Calculated properties

Task: estimate the r²SCANh result for PbCu16Zn8Ge7S32 (P-4).
Answer: calculated band gap with spin-orbit coupling 1.06 eV, density 4.53 g/cm³ and energy above competing phases 12 meV/atom

Q: What does r²SCANh give for AuZn16Ge8Si8As31 (P1)?
A: The calculated band gap with spin-orbit coupling is 1.13 eV, the density is 5.17 g/cm³ and the energy above competing phases is 18 meV/atom.

Q: What does HSE give for LiAgZn4Al2O8 (P21/c)?
A: The calculated band gap with spin-orbit coupling is 2.78 eV.

Q: What does HSEsol give for TlLa11Mo12N36 (C2)?
A: The calculated band gap with spin-orbit coupling is 2.56 eV, the density is 6.01 g/cm³ and the energy above competing phases is 94 meV/atom.

Task: estimate the HSE06+D3 result for TlAl3P4S16 (P-4).
Answer: calculated band gap with spin-orbit coupling 2.69 eV, density 2.93 g/cm³ and energy above competing phases 41 meV/atom

Task: estimate the HSE result for Ag15Ge2P15N32 (P1).
Answer: calculated band gap with spin-orbit coupling 2.72 eV, density 6.23 g/cm³ and energy above competing phases 178 meV/atom

Task: estimate the HSE result for LaAg4Sc3S8 (P3m1).
Answer: calculated band gap with spin-orbit coupling 2.57 eV

Task: estimate the HSE result for Mg47Zn6OsN36 (P-6).
Answer: calculated band gap with spin-orbit coupling 1.15 eV

Q: What does HSE give for AgAu6Sc7O14 (P-1)?
A: The calculated band gap with spin-orbit coupling is 2.88 eV.

Task: estimate the HSE result for Ba4Zr3TiO12 (Im-3m).
Answer: calculated band gap with spin-orbit coupling 4.15 eV

Q: What does HSE give for Ca17CuMo5ReO36 (P1)?
A: The calculated band gap with spin-orbit coupling is 1.61 eV.

Q: What does r²SCANh give for CdAl12Sn5O24 (P1)?
A: The calculated band gap with spin-orbit coupling is 3.68 eV, the density is 3.83 g/cm³ and the energy above competing phases is 170 meV/atom.

Task: estimate the HSE result for Ba12Lu22AgScO48 (Pm).
Answer: calculated band gap with spin-orbit coupling 1.53 eV

Q: What does HSE give for NaMg14GaS16 (I4/mmm)?
A: The calculated band gap with spin-orbit coupling is 2.80 eV, the density is 2.78 g/cm³ and the energy above competing phases is 29 meV/atom.

Q: What does r²SCANh give for Zn8Ge6IrNbO24 (P-1)?
A: The calculated band gap with spin-orbit coupling is 1.95 eV and the energy above competing phases is 123 meV/atom.

Task: estimate the HSE result for LaBi11AuTa3O28 (P1).
Answer: calculated band gap with spin-orbit coupling 1.84 eV, density 9.16 g/cm³ and energy above competing phases 53 meV/atom

Task: estimate the r²SCANh result for PdGe15O32 (C2).
Answer: calculated band gap with spin-orbit coupling 3.34 eV, density 6.49 g/cm³ and energy above competing phases 41 meV/atom

Task: estimate the HSEsol result for Ba16Al8SnSb7S39Cl (Cm).
Answer: calculated band gap with spin-orbit coupling 1.96 eV, density 4.09 g/cm³ and energy above competing phases 15 meV/atom

Q: What does HSE give for Gd7TiTa8O32 (C2)?
A: The calculated band gap with spin-orbit coupling is 3.03 eV.

Q: What does r²SCANh give for PdGe11O24 (C2)?
A: The calculated band gap with spin-orbit coupling is 3.23 eV.

Task: estimate the HSE result for PdHf31O64 (Cmm2).
Answer: calculated band gap with spin-orbit coupling 3.53 eV

Task: estimate the B3LYP result for TlAu18Al17S36 (P-3m1).
Answer: calculated band gap with spin-orbit coupling 2.50 eV, density 5.97 g/cm³ and energy above competing phases 62 meV/atom

Q: What does HSE give for Ca7AgGe7(PF6)F42 (R3)?
A: The calculated band gap with spin-orbit coupling is 4.98 eV.

Task: estimate the HSE result for Na3AgMg4(PO4)4·4H2O (P1).
Answer: calculated band gap with spin-orbit coupling 5.02 eV, density 2.78 g/cm³ and energy above competing phases 13 meV/atom